Simulation summary

Ag2BiO3 (Pnna) by DFT (r2SCAN) → states at the Fermi level 0.055 per eV per atom
V4Mn3Ir (Pmmm) by DFT (r2SCAN) → states at the Fermi level 0.65 per eV per atom
MgPd4In (Cmmm) by DFT (r2SCAN) → states at the Fermi level 0.34 per eV per atom
Au2ZnIn (P2_1/m) by DFT (r2SCAN) → states at the Fermi level 0.33 per eV per atom
KPb2IrO6 (Pnnm) by DFT (r2SCAN) → states at the Fermi level 0.19 per eV per atom
Ba3Pt2Ag2Zn4 (P-3m1) by DFT (r2SCAN) → states at the Fermi level 0.33 per eV per atom
SrMg6Ni6 (Immm) by DFT (r2SCAN) → states at the Fermi level 0.59 per eV per atom
Nb2V3B6 (Cmmm) by DFT (r2SCAN) → states at the Fermi level 0.33 per eV per atom
Ru2I3Br3 (Pm) by r²SCAN+rVV10 → states at the Fermi level 0.18 per eV per atom
CrMnCoGa (F-43m) by DFT (r2SCAN) → states at the Fermi level 0.35 per eV per atom
Ta5Mo4Rh (P4/mmm) by DFT (r2SCAN) → states at the Fermi level 0.53 per eV per atom
SrLa2Cu2 (P4/mbm) by DFT (r2SCAN) → states at the Fermi level 0.98 per eV per atom